- single Cs adatom on freestanding graphene with a divacancy passivated by 4 H atoms, one per edge atom: RPBE on r2SCAN+rVV10 geometries (remark: not checked against measurements) Eb for penetration through the sheet, from the landing site 7.53 eV